{"compound": "monoclinic ZrO2", "space_group": "P21/c", "system": "carbon-hafnium pair (C(O)–Hf(Zr))", "method": "DFT (r2SCAN)", "transition level above valence band (+4/+3) [eV]": 1.82, "transition level above valence band (+3/+1) [eV]": 2.19, "transition level above valence band (+1/-2) [eV]": 2.23}
{"compound": "HfMn", "space_group": "Fd-3m", "system": "neutral Mn vacancy, site 16c at 0 0 0, Mn-rich", "method": "DFT (r2SCAN)", "unrelaxed formation energy [eV]": 2.38, "change of net moment [μB]": -2.6}
{"compound": "HoNiB4(101)", "space_group": "I4/mmm", "system": "terminated by 2 B, with 2 Ni beneath", "method": "DFT (r2SCAN)", "work function [eV]": 5.2}
{"compound": "zinc blende CdTe", "system": "potassium interstitial migration, 1+ charge state", "method": "RPA+ on HSE06's orbitals", "remark": "this method missed its lab check", "migration barrier (in all three dimensions) [eV]": 0.95}
{"compound": "BaY2PtO5(101)", "space_group": "P4/mbm", "system": "Y-terminated, with O beneath", "method": "DFT (r2SCAN)", "empty surface states below conduction bottom [eV]": 1.81, "tensile surface stress averaged over directions [N/m]": 1.0}
{"compound": "Sr3BiO6", "space_group": "R-3", "method": "DFT (r2SCAN)", "states at Fermi level with spin-orbit coupling [per eV per atom]": 0.70}
{"compound": "Ba3NiIr2O9", "space_group": "P63/mmc", "system": "Ir and Ni on each other's sites, charge: 0", "method": "r2SCAN+U", "energy to exchange two nearby atoms [eV]": 0.85}
{"compound": "Hf7ZrO16", "space_group": "P-1", "system": "iron dopant on a hafnium site (Fe(Hf)), site multiplicity 2, Wyckoff letter i, coordinates 0.33, 0.59, 0.47", "method": "r2SCAN with HSE06 band edges", "remark": "further charges may be stable", "unpaired electrons (charge +1)": 3, "unpaired electrons (charge 0)": 4, "unpaired electrons (charge -1)": 5, "unpaired electrons (charge -2)": 4}
{"compound": "Ca3Cu2Al7(01-12)", "space_group": "R-3m", "system": "terminated by 2 Al, with Cu beneath", "method": "DFT (r2SCAN)", "tensile surface stress averaged over directions [N/m]": 1.0}
{"compound": "Ba2BiInS5", "space_group": "Cmc21", "method": "r2SCAN+rVV10 with HSE06 band edges", "p type limit above valence band [eV]": -0.01, "n type limit below conduction band [eV]": 0.23}
{"compound": "bixbyite In2O3", "space_group": "Ia-3", "system": "nitrogen-vacancy pair (N(O)–V(O))", "method": "DFT (r2SCAN)", "remark": "the host may rearrange around N_O–v_O(+6); N_O–v_O(+6) may not be converged; the host may rearrange around N_O–v_O(+4)", "transition level above valence band (+6/+4) [eV]": -0.37}
{"compound": "LaPt2AlSi", "space_group": "P4/nmm", "system": "platinum interstitial migration, path: the easiest that leads in all three directions", "method": "r2SCAN on a learned potential's paths", "migration barrier in all three directions [eV]": 1.53}
{"compound": "Mg2HgS3", "space_group": "Fdd2", "system": "neutral sulfur vacancy (V(S)), S-rich growth, Wyckoff site 16b at x = 0.01, y = 0.08, z = 0.88", "method": "DFT (r2SCAN)", "formation energy [eV]": 2.3}
{"compound": "URhGa5(100)", "space_group": "P4/mmm", "system": "terminated by 3 Ga, with URhGa2 beneath", "method": "DFT (r2SCAN)", "work function [eV]": 4.6}
{"compound": "scheelite-type CaMoO4", "system": "calcium-on-molybdenum antisite (Ca(Mo))", "method": "hybrid DFT (HSE06)", "transition level above valence band (+1/0) [eV]": 2.00, "transition level below conduction band (+1/0) [eV]": 3.06, "transition level above valence band (0/-1) [eV]": 2.21, "transition level below conduction band (0/-1) [eV]": 2.85, "transition level above valence band (-1/-2) [eV]": 2.66, "transition level below conduction band (-1/-2) [eV]": 2.40}
{"compound": "Cd2Zn2Te3Se(11-1)", "space_group": "C2", "system": "Te-terminated, with CdZn beneath and, on the other side, CdTe-terminated, with ZnTe beneath", "method": "r2SCAN+rVV10", "mean surface energy [J/m²]": 0.42, "mean tensile surface stress averaged over directions [N/m]": 0.3}